- tetragonal CoFe2Pt [P4/mmm]: r²SCAN maximum on-site magnetic moment 3.19 μB, magnetization 0.00 T, absolute DOS spin polarization at EF 0.00 %, FM stabilisation energy against the most favourable competing order -4 meV per magnetic atom
- monoclinic F8MnNi [P2/c]: r2SCAN+rVV10 maximum on-site magnetic moment 2.25 μB, magnetization 0.00 T, FM stabilisation energy against the most favourable competing order -2 meV per magnetic atom
- Mn8CoNiPt6 [Cmcm]: r²SCAN maximum on-site magnetic moment 3.98 μB, magnetization 0.00 T, absolute DOS spin polarization at EF 0.00 %, FM stabilisation energy against the most favourable competing order -47 meV per magnetic atom
- AgRu(SO4)2 [C2/m]: r²SCAN maximum on-site magnetic moment 0.62 μB, magnetization 0.00 T, FM stabilisation energy against the most favourable competing order -16 meV per magnetic atom
- tetragonal SbSrZr [P4/nmm]: r2SCAN+rVV10 (remark: the magnetic order is undecided) maximum on-site magnetic moment 0.12 μB, magnetization 0.00 T, absolute DOS spin polarization at EF 0.00 %, FM stabilisation energy against the most favourable competing order -1 meV per magnetic atom
- tetragonal Ba2IMnO3 [P4/nmm]: r2SCAN+rVV10 (remark: the magnetic order is undecided) maximum on-site magnetic moment 3.28 μB, magnetization 0.33 T, absolute DOS spin polarization at EF 100 %, FM stabilisation energy against the most favourable competing order 0.0 meV per magnetic atom
- trigonal Ba8Nb7O24 [P3m1]: r²SCAN (remark: the magnetic order is undecided) maximum on-site magnetic moment 0.10 μB, magnetization 0.01 T, absolute DOS spin polarization at EF 16 %
- cubic CoH3Li [Pm-3m]: r²SCAN maximum on-site magnetic moment 0.89 μB, magnetization 0.35 T, absolute DOS spin polarization at EF 100 %, FM stabilisation energy against the most favourable competing order 24 meV per magnetic atom